According to r2SCAN+rVV10, a cluster of 2 Mn atoms on adsorbate-free Si(100) in the p(2×2) buckled-dimer reconstruction (lowest form found, unreacted with the surface) (remark: this method missed its lab check; the intact adatom is only metastable) has an E_b/n relative to isolated adatoms (positive = attractive) of 0.10 eV and a detachment energy of one atom to an isolated adatom of 0.21 eV.